Simulation summary

Ta3NbCo8Ga4 [Pm-3m], spins ferromagnetic by MS-B86bl -> net spin moment 0.50 μB per atom
tetragonal Cr1 Pt1 [P4/mmm], -2% uniaxial deformation along [001] by mBEEF -> net spin moment 0.00 μB per atom